Simulation summary

Q: What does DFT (r2SCAN) give for Nb₃Pt₄ in I4/mmm?
A: The energy of formation is -0.66 eV/atom.

Task: estimate the DFT (LDA) result for copper aluminum diselenide (CuAlSe₂) in R3m.
Answer: energy of formation -0.48 eV/atom

Task: estimate the DFT (PBEsol) result for FeMn₃Al₄ in P4/mmm (remark: doubtful: it relaxed to a cell whose proportions differ from the given one's by over 8%).
Answer: volume 12.2 Å³/atom

Q: What does mTASK give for NbVB₈ in C2/m (at p = 3 GPa)?
A: The density of states within about 0.2 eV of the Fermi level is 0.278 states/eV per atom.